Computed values

With r2SCAN, we obtain for Ta13O33 [C2] a ΔHf of -3.0 eV/atom. Calculations on ScNbGe [P4/nmm] with r2SCAN yield a mass density of 6.13 g/cm3, a decomposition energy ΔEd (compound minus competing phases) of -28 meV per atom, a cohesive energy of 5.50 eV/atom and a DOS(EF) of 0.45 per eV per atom. With r2SCAN, we obtain for Ge4Si5O18 [C2] a shear modulus G of 36 GPa and an E of 84 GPa. With r2SCAN, we obtain for AsSbSi [#55] a mass density of 4.51 g/cm3, a decomposition energy ΔEd (compound minus competing phases) of 45 meV per atom and a cohesive energy of 3.40 eV/atom. With r2SCAN, against HSE06's band edges, we obtain for Li_Zn in AlCd2CuS8Zn4 [#111] an acceptor ionisation energy (EA − EV) of 0.62 eV, a trap depth of the deepest defect level, relative to the nearest band edge of 0.62 eV, an acceptor-related photoluminescence band maximum ħω_max of 1.69 eV and a classical energy barrier to non-radiative capture at the defect of 3.25 eV. With HSE06 with spin-orbit coupling, we obtain for PdSeS [P21] a calculated bandgap of 1.3 eV. In experiments on PdSeS (PdS2 type), the band gap is 0.65 eV. With RPBE, we obtain for the (110) surface of Ca4NiAu3 [Cm] a ΔE_CO* (RPBE) of -1.48 eV. Calculations on LiCuAl2 intermetallic [#225] with r2SCAN yield a shear modulus G of 50 GPa and an E of 126 GPa. Calculations on Pb8Ti15TcO39N [Cm] with r2SCANh (remark: the magnetic order is undecided) yield a total magnetic moment per atom of 0.0 μB/atom. With r2SCAN+rVV10, we obtain for the potassium gallium sulfide K7Ga9S16 [#2] a cell volume per atom of 24 Å^3/atom. Calculations on AlLa2Mn2Na2O10 [#139] with r2SCAN yield a mass density of 5.27 g/cm3, a decomposition energy ΔEd (compound minus competing phases) of 125 meV per atom, a cohesive energy of 5.44 eV/atom and a DOS(EF) of 0.40 per eV per atom. With r2SCAN, we obtain for the (100) surface plane of potassium magnesium germanide K2MgGe [#63] a γ_surf of 0.3 J/m2. With r2SCAN, we obtain for TcGa2Al intermetallic [#136] a shear modulus G of 53 GPa and an E of 138 GPa. With r2SCAN, we obtain for Al2B2Si [#186] a cell volume per atom of 13 Å^3/atom. Calculations on the (100) surface plane of nickel rhodium oxide Ni3Rh3O8 [#212] (slab: large) with r2SCAN yield a r²SCAN adsorption energy of H2O of -1.26 eV, a r²SCAN adsorption energy of NH3 of -1.58 eV and an E_ads(H2O) − E_ads(NH3) (r2SCAN) of 0.33 eV. Calculations on the copper nickel telluride Cu3NiTe4 [#121] with r2SCAN+rVV10 yield a total magnetic moment per atom of 0.0 μB/atom.